DFT results

[Sc(OH)(H<sub>2</sub>O)<sub>5</sub>]2+ in water, octahedral, S = 0 / B3LYP-D4/C-PCM with no outer waters / bond length from Sc to hydroxide: 1.872 Å / shortest bond length from Sc to water: 2.169 Å / longest bond length from Sc to water: 2.228 Å